Within r²SCAN, AlSiCN in Pna2_1 is found to have a shear elastic modulus of 152 GPa and a Young's modulus E of 370 GPa.
Within r²SCAN, Sc3ZrN4 in P63/mmc is found to have a ρ of 5.08 g/cm^3, a cohesive energy of 6.73 eV/atom and a Fermi-level density of states of 0.052 per eV per atom.
zinc titanium nitride (ZnTiN2) in I-42d was studied in r²SCAN, where its formation energy per atom equals -1.05 eV/atom.
Within r²SCAN, Mg2O in P-6m2 is found to have a ρ of 2.66 g/cm^3, an energy above the convex hull of competing phases of 260 meV atom⁻¹, a cohesive energy of 3.81 eV/atom and a Fermi-level density of states of 0.18 per eV per atom.
Within r²SCAN, BaNb5O8 in P4/m is found to have a mean atomic volume of 12.9 A^3/atom.
Within r²SCAN, LiMnOs3 in C2/m is found to have a ρ of 14.44 g/cm^3, an energy above the convex hull of competing phases of 59 meV atom⁻¹, a cohesive energy of 5.82 eV/atom and a Fermi-level density of states of 0.50 per eV per atom.
CsNi3Ag5 in P4/nmm was studied in r²SCAN, where its formation energy per atom equals 0.22 eV/atom.
Ti2Ni4P3 in P21/m was studied in r2SCAN+rVV10, where its formation energy per atom equals -0.95 eV/atom.
IrZnGa in C2/c was studied in r2SCAN+rVV10, where its compression modulus equals 194 GPa.
Au2MoO4(CO2) in P4_2/nnm was studied in r2SCAN+rVV10, where its net magnetization equals 0.00 Bohr magnetons per atom.
Within r²SCAN, Sr4Tc5O15 in R-3m is found to have a compression modulus of 197 GPa.
ZnHf2O5 in P6_3/mmc was studied in r²SCAN, where its ρ equals 7.80 g/cm^3, its energy above the convex hull of competing phases equals 276 meV atom⁻¹ and its cohesive energy equals 6.53 eV/atom.